formula & space group & system & functional & remark & ⁸⁹Y isotropic hyperfine coupling constant [MHz] & anisotropic ⁸⁹Y hyperfine parameter b (A∥ = a + 2b) [MHz] \\
\hline
bixbyite Y$_2$O$_3$ & - & Hf$_{Y}$-Va$_{O}$, charge 0, spin 1/2, on the Y site with 6 O at a mean 2.28 Å, about C1 symmetry, nucleus: Y with 5 O at 2.24 to 2.35 Å, with the most spin & hybrid DFT (HSE06) & hardly checked against measurements for such a metal; the orbital term is left out, and may be large; the isotropic part lacks core polarization & -25.6 & -4.17 \\
HfSiO4 & I41/amd & Y on Hf's site next to Y on Hf's site, charge 0, spin 1, about C2h symmetry, nucleus: Y with 8 O at 2.13 to 2.45 Å, part of the defect, 2.35 Å from the atom with the most spin, mean of 2 alike & PBEsol on HSE06 geometries & the isotropic part lacks core polarization & 2.36 & 0.10 \\
A-type La$_2$O$_3$ & - & Y$_{La}$-Y$_{La}$, charge -1, spin 1/2, about C1 symmetry, nucleus: Y with 7 O at 2.22 to 2.95 Å, part of the defect, 5.26 Å from the atom with the most spin & DD-PBE0 on HSE06 geometries & the defect's images may have set the spin's place; the isotropic part lacks core polarization & 1.85 & -0.60 \\
ordered Hf$_{0.5}$Zr$_{0.5}$O$_2$ & Pc & La$_{Hf}$-Y$_{Zr}$, polar orthorhombic phase, Hf and Zr in alternate (001) planes, charge -1, spin 1/2, about C1 symmetry, nucleus: Y with 7 O at 2.16 to 2.37 Å, part of the defect, 6.97 Å from the atom with the most spin & PBEsol on HSE06 geometries & this charge is never the stable one; the defect's images may have set the spin's place; the isotropic part lacks core polarization & 0.23 & -0.03 \\
α-Al2O3 & R-3c & C on O's site next to Y on Al's site, charge +3, spin 1/2, about C1 symmetry, nucleus: Y with 9 O at 2.01 to 3.01 Å and 1 C at 2.31 Å, part of the defect, 2.31 Å from the atom with the most spin & r²SCAN on HSE06 geometries & the isotropic part lacks core polarization & -13.4 & -2.73 \\
o-HfO$_2$ & Pca2$_1$ & Y$_{Hf}$, charge +1, spin 1, about C1 symmetry, nucleus: Y with 7 O at 2.14 to 2.41 Å, part of the defect, 4.63 Å from the atom with the most spin & DD-PBE0 on HSE06 geometries & a lower, rearranged state exists; the defect's images may have set the spin's place; the electron may be partly the host's own; the isotropic part lacks core polarization & -1.03 & -0.66 \\
w-AlN & - & Y$_{Al}$-Zn$_{Al}$, charge 0, spin 1/2, about Cs symmetry, nucleus: Y with 5 N at 2.14 to 2.82 Å, part of the defect, 2.17 Å from the atom with the most spin & PBEsol on HSE06 geometries & the isotropic part lacks core polarization & 2.67 & -7.71 \\